DFT results

Compound & Symmetry & Method & Reflectance (450 nm) [%] & Reflectance (550 nm) [%] & Reflectance (633 nm) [%] & Reflectance (650 nm) [%] \\
\hline
TiTeSe & P21/m & r2SCAN+rVV10 & 33 & 30 & 36 & 38 \\
Sr2MnCrO6 & Fm-3m & r2SCAN+U & 28 & 24 & 25 & 25 \\
Ti6CN3 & P21/m & DFT (r2SCAN) & 46 & 51 & 53 & 53 \\
Hf3Ni7P4 & C2/m & DFT (r2SCAN) & 46 & 49 & 50 & 50 \\
V6AuSb & Pm-3 & DFT (r2SCAN) & 57 & 59 & 57 & 57 \\
intermetallic ZrTiAl2 & P4/mmm & DFT (r2SCAN) & 48 & 47 & 51 & 51 \\
intermetallic Sc3MgZr2 & P4/mmm & DFT (r2SCAN) & 51 & 55 & 57 & 57 \\
Rh5In4Sn & P4/mmm & DFT (r2SCAN) & 46 & 48 & 46 & 46 \\
lanthanum magnesium aluminum oxide La2MgAlO6 & R-3 & DFT (r2SCAN) & 7 & 4 & 5 & 5 \\
intermetallic Ag2Ga3Al & C2/m & DFT (r2SCAN) & 75 & 77 & 75 & 75 \\
intermetallic LaPd2Al3 & P6/mmm & DFT (r2SCAN) & 44 & 52 & 51 & 51 \\
TiAsTe4 & C2/m & r2SCAN+rVV10 & 53 & 46 & 46 & 48 \\
Pd8Sn2As & P4/mmm & DFT (r2SCAN) & 59 & 64 & 65 & 65 \\
Sc4TaN5 & Immm & DFT (r2SCAN) & 14 & 21 & 52 & 59 \\
sodium copper tin sulfide Na2Cu2SnS4 & C2/m & DFT (r2SCAN) & 17 & 25 & 33 & 33 \\
lanthanum nickel rhodium antimonide La2NiRh3Sb4 & P-4m2 & DFT (r2SCAN) & 38 & 42 & 43 & 43 \\
intermetallic LaYPd3 & Cmcm & DFT (r2SCAN) & 50 & 47 & 44 & 44 \\
Nb15W & Cmmm & DFT (r2SCAN) & 58 & 55 & 56 & 56 \\
intermetallic Lu3NiGa5 & P-62m & DFT (r2SCAN) & 52 & 56 & 56 & 57 \\
intermetallic BaZnAl & P-6m2 & DFT (r2SCAN) & 40 & 44 & 61 & 63 \\
titanium gallium carbide Ti3GaC & Pmmm & DFT (r2SCAN) & 48 & 50 & 52 & 52 \\
intermetallic Sr2IrPtAl4 & Amm2 & DFT (r2SCAN) & 37 & 49 & 59 & 60 \\
platinum gallium silicide PtGaSi & F-43m & DFT (r2SCAN) & 38 & 47 & 57 & 60 \\
Y2AlSi2 & P4/mbm & DFT (r2SCAN) & 56 & 53 & 50 & 50 \\